Calculated properties

LDA gives rutile-phase TiO2 containing 2 Sc in place of Ti and 1 vacant O site per 12 formula units (lowest arrangement found, stress-free, space group Pm, the ideal rutile cell's axes a ≤ b) (remark: the same calculation in PBEsol on the r2SCAN+rVV10 structure missed its lab check; the rutile cell can't hold a distortion that may lower it) an optical permittivity along a of 6.33, an optical permittivity along b of 6.33 and an optical permittivity along c of 7.11.